DFT results

gas-phase dissociative electron attachment e⁻ + Ir(C5Me5)(C2H4) → Ir(C2H4)⁻ + C5Me5; ωB97M-V//ωB97X-D3(BJ) (remark: not checked against measurements; a ground state's spin is unsure; spin-contaminated); thermochemical threshold at 0 K: 3.55 eV